DFT results

According to r²SCAN, Cu₃In₂GaSe₆ (001) [No. 5] (outermost layer CuInSe₂, subsurface CuSe and, on the other side, outermost layer CuSe, subsurface Ga) has an average surface energy of 0.41 J/m^2 and an average isotropic surface stress (positive = tensile) of 0.3 N/m.